First-principles data

formula; symmetry; method; states at the Fermi level [per eV per atom]
orthorhombic Ag6 Mg1 Sc5; Immm, #71; r²SCAN; 0.69